Crystal; Case; Functional; Remark; Result
methylated amorphous SiO2 (a model of SiOCH), with 2.8 Si-CH3 and 1.4 OH per nm²; B2H6 adsorbed, 1.45 nm² cell; rev-vdW-DF2//r2SCAN+rVV10; "not checked against measurements; one patch of a glass that a learned potential made; the slab may have a lower form"; adsorption energy for molecular (undissociated) adsorption, negative if favorable -0.40 eV
splitting of chemisorbed SiF2N(CH3)2 into adsorbed SiFN(CH3)2 and a fluorine adatom on Si-terminated WSi2(112) with the tetragonal structure; -; optB88-vdW//rev-vdW-DF2; not checked against measurements; ΔrE for separately adsorbed species 0.33 eV
a-SiC:H with 42 at.% H (modeled as Si40C44H60); reaction Si-CH3 + HF → Si-F + CH4 of one molecule with one Si-CH3 bond, at one 1.88 Å bond taken as typical, where the attacked silicon bonds to 1 H and 3 C and the departing carbon to 3 H and 1 Si, making angles of 109°, 111° and 115° with the bond; r2SCAN+rVV10; the glass is a bond-switching model; "ZPE correction to the energy of the reactant complex (relative to the isolated molecule and pristine glass) 0.07 eV; transition-state ΔZPE with respect to the free molecule and the bare glass 0.00 eV; ΔZPE of reaction (free gas + empty glass → reacted glass + gas-phase by-product) 0.03 eV"
the second transition state in the aqueous cleavage of the Si-O bond of Si(OSiH3)3-OH (a cluster model of SiO2) by F⁻; "3 further explicit waters, etchant at 1 mol/L, associative path; at this point: Si-O breaks and H transfer"; B3LYP-D4/C-PCM; -; "Si–O distance to the leaving group 3.027 Å; magnitude of the imaginary vibrational frequency 832 1/cm"
pair of neutral Cr and In atoms in vacuum; lowest electronic state found, unrestricted calculation; scalar-relativistic MP2; "less sure, as one determinant describes the pair poorly; unlike r2SCAN's"; N↑ − N↓ at 1.3 Å separation 7
CH4(ads) → CH3(ads) + H(ads) on Al-terminated θ-phase CuAl2(001); -; optB88-vdW//rev-vdW-DF2; the same calculation in rev-vdW-DF2 missed its lab check; "forward activation barrier from the adsorbed reactant 1.49 eV; ETS relative to the gas-phase reactant 1.33 eV"
otherwise H-covered Si(001)-2×1; band of the Ge-H stretch of GeH bonded to Ge and two Si (one mode per cell) at the reacting site after the step AsH3(g) → AsH2* + H* (at the two atoms of one dimer (bare Ge and bare Ge)), 2.4 nm² cell; rev-vdW-DF2; the product may have lower forms; average bond length for the stretching mode 1.554 Å
amorphous InGaZnO4 generated with a cooling rate of 270 K/ps; "O atom (bonded to 3 Ga; 2.68 Å from the defect) at interstitial H (charge -1; as H on metal; nearest metals Ga at 1.6 Å, Ga at 2.3 Å, In at 2.5 Å, Ga at 3.0 Å and Ga at 3.2 Å)"; r2SCAN meta-GGA; "not checked against measurements; a learned potential made the glass; usually not the lowest form at this charge; without the cell's charged background, about 0.2 eV higher per unit of positive charge; with the core hole its sign may differ"; "O 1s XPS binding energy shift (initial-state approximation) referenced to the mean of all O sites in the defect-free film 0.87 eV; initial-state O 1s core-level shift (CLS) from the same atom's binding energy in the pristine structure -0.04 eV"
gas-phase dissociation Mg(iPr)Cl → MgCl + iPr; -; r2SCAN-D4//ωB97X-D3(BJ); not checked against measurements; bond dissociation energy (BDE) at 0 K 1.83 eV
bare anatase TiO2(101); ordered monolayer of the sulfonic acid C8H18O3S (R-SO3H → RSO3* + H*, R = octyl, H* on a surface anion), 5.17 molecules per nm², 2 per cell; optB88-vdW on rev-vdW-DF2 geometries; not checked against measurements; reaction energy per molecule relative to the uncoated surface and gas-phase molecules (negative = favorable) -2.45 eV
Ru(0001) (clean surface); ordered monolayer of the alkyne C14H26 (R-C≡CH → RCC* + ½ H2, R = dodecyl); rev-vdW-DF2; this kind of calculation missed its lab check; most stable coverage by energy per molecule (among 3.97, 4.54 and 5.29) 3.97 molecules/nm²
amorphous indium-zinc oxide (1:5 In:Zn); "O atom (bonded to 4 Zn; to 1 In and 4 Zn without the defect; 2.95 Å from the defect) at interstitial H (charge -1; as a hydroxyl; nearest metals Zn at 2.3 Å, Zn at 2.4 Å, Zn at 2.4 Å, Zn at 2.5 Å and In at 2.8 Å)"; r2SCAN meta-GGA; "such values missed their lab check; a learned potential made the glass; it may ionize in a larger cell; metals trap two of the electrons, and in HSE06 such forms are almost never as stable as charge +1"; "electric quadrupole coupling constant C_Q of the O-17 nucleus -1.19 MHz; EFG asymmetry parameter η 0.89"